Compound	Symmetry	Functional	Bulk modulus K [GPa]
Cs2TlAs	Amm2	MACE-MPA-0 (machine-learned potential)	12